DFT results

With r2SCAN, we obtain for CdScHf2N2 in P63/mmc a calculated bandgap energy of 0.00 eV.
Calculations on KHfTi2N4 in No. 160 with r2SCAN yield a calculated density of 6.43 g/cm3, a decomposition energy ΔE_d (compound minus competing phases) of 73 meV atom⁻¹, an atomisation energy per atom of 6.02 eV/atom and a total density of states (TDOS) at E_F of 0.32 per eV per atom.
With HSE06, as a correction to r2SCAN+rVV10, we obtain for the (010) surface of NbVO2F6 in No. 8 an ionisation potential at the HSE06 level of 10.97 eV and an electron affinity χ of the lowest-energy surface calculated with HSE06 of 6.60 eV.
Calculations on Co2NiPt3 in No. 12 with r2SCAN yield a maximum on-site magnetic moment of 2.20 μB, a magnetic polarization J of 0.85 T, a magnitude of the spin polarisation of the Fermi-level density of states of 45 % and an energy by which FM order is favored over the best competing order of 39 meV per magnetic atom.
Calculations on Tl2HfO3 in Pnma with r2SCAN+rVV10 yield a calculated density of 8.47 g/cm3, a decomposition energy ΔE_d (compound minus competing phases) of 88 meV atom⁻¹ and an atomisation energy per atom of 5.51 eV/atom.
With r2SCAN, we obtain for the (71-1) surface of Ti9O2N8 in No. 12 a surface energy σ of 1.36 J/m².
Calculations on CsSr3Ge4 in No. 59 with r2SCAN yield a formation energy per atom of -0.58 eV/atom.
Calculations on Ge3MoTe3O2F16 in No. 5 with DD-r2SCANH with spin-orbit coupling yield a calculated bandgap energy of 3.69 eV.
Calculations on the (010) surface of Li4Sr4Sb3As in Pmn21 with r2SCAN+rVV10 yield an E_vac − E_VBM of 2.40 eV.
With r2SCAN+rVV10, we obtain for Mg3VS4 in R-3m a calculated density of 3.07 g/cm3, a decomposition energy ΔE_d (compound minus competing phases) of 16 meV atom⁻¹ and an atomisation energy per atom of 4.43 eV/atom.
Calculations on SrCdB2O5 in No. 15 with r2SCAN, of the electrons alone, at long wavelengths yield a refractive index n of 1.762 and a linear birefringence of 0.039.
With r2SCAN, we obtain for Bi3Mo4O16 in No. 9 a formation energy per atom of -1.86 eV/atom.
With r2SCAN, we obtain for K3La2Cd4As3Se4 in No. 164 a calculated density of 4.88 g/cm3, a decomposition energy ΔE_d (compound minus competing phases) of 1 meV atom⁻¹ and an atomisation energy per atom of 3.32 eV/atom.
Calculations on Zr5Ag2H8 in No. 139 with PBEsol yield a mean atomic volume of 10.8 A^3/atom.
Calculations on Li4Ba6Sr6Ag2Sc6Hf3O24Te6 in No. 71 with r2SCAN yield a calculated density of 5.97 g/cm3, a decomposition energy ΔE_d (compound minus competing phases) of 39 meV atom⁻¹ and an atomisation energy per atom of 5.79 eV/atom.
With r2SCAN+rVV10, we obtain for CuGaSiTe4 in No. 82 a calculated bandgap energy of 0.35 eV.
Calculations on MoTeSe in No. 186 with r2SCAN+rVV10 yield a mean atomic volume of 23.0 A^3/atom.
With r2SCAN, we obtain for Lu2Al2S2F7 in No. 139 a calculated density of 5.18 g/cm3, a decomposition energy ΔE_d (compound minus competing phases) of 69 meV atom⁻¹, an atomisation energy per atom of 5.56 eV/atom and a total density of states (TDOS) at E_F of 0.11 per eV per atom.
With r2SCAN, we obtain for Ca6HgSn2Te9 in No. 162 a calculated density of 5.21 g/cm3, a decomposition energy ΔE_d (compound minus competing phases) of 71 meV atom⁻¹ and an atomisation energy per atom of 3.51 eV/atom.
Calculations on K2MgSe2 in No. 72 with r2SCAN+rVV10 yield a rigidity modulus of 10 GPa and an elastic modulus of 27 GPa.
Calculations on Mo5O12 in P213 with HSE06 yield a calculated bandgap energy of 1.97 eV.
With r2SCAN+rVV10, we obtain for the (01-13) surface of BAsO3 in No. 147 (remark: perhaps lowered by a distortion) a surface energy σ of 0.18 J/m².
With r2SCAN, we obtain for Ba2RhPdB2N2 in No. 115 a decomposition energy ΔE_d (compound minus competing phases) of 91 meV atom⁻¹ and a total density of states (TDOS) at E_F of 0.13 per eV per atom.
Calculations on the (001) surface of ScTa2C3 in No. 71 with r2SCAN yield a surface energy σ of 1.57 J/m².
Calculations on In2SeS in P63mc with r2SCAN+rVV10 yield a formation energy per atom of -0.67 eV/atom.
Calculations on Cu5Zr12N18 in P-62m with PBEsol yield a mean atomic volume of 13.3 A^3/atom.
Calculations on O vacancy in LaNdO3 in R3c with the study of a defect in HSE06 (with r2SCAN's lattice and size correction) (remark: 4f levels left out) yield a HSE06 donor charge transition level below the conduction band minimum of 1.14 eV, a HSE06 defect acceptor level above the VBM of 4.88 eV and a HSE06-calculated depth of the deepest anion vacancy defect level, measured from the nearer of the VBM and CBM of 2.19 eV.
Calculations on Ca7BeV4O12 in No. 156 with HSE06 (remark: the magnetic order is undecided) yield a maximum on-site magnetic moment of 2.22 μB, a magnetic polarization J of 0.00 T and an energy by which FM order is favored over the best competing order of -90 meV per magnetic atom.
Calculations on the (110) surface of MgPd2Ga in No. 225 with BEEF-vdW, on RPBE's structures yield an energy of adsorption E_ad of hydrogen at the BEEF-vdW level of -0.13 eV, a CO adsorption energy (BEEF-vdW) of -0.60 eV and a ΔE_H* − ΔE_CO* (BEEF-vdW) of 0.46 eV.
With r2SCAN, we obtain for NiGeP in No. 14 a mean atomic volume of 14.4 A^3/atom.
With r2SCAN, we obtain for NiTiO3 in C2/m (remark: with most of the surface rearranged) an area-averaged γ of the equilibrium crystal shape (ECS) of 0.58 J/m², a surface area fraction of the dominant form on the equilibrium crystal shape of 52 %, a flatness of the equilibrium crystal shape of 1.43, an elongation of the Wulff shape of 1.09, a sphericity (Wulff construction) of 0.80 and a formation energy of a 5 nm nanoparticle of -2.325 eV/atom.
With r2SCAN, we obtain for Ca3N4 in No. 2 a mean atomic volume of 15.4 A^3/atom.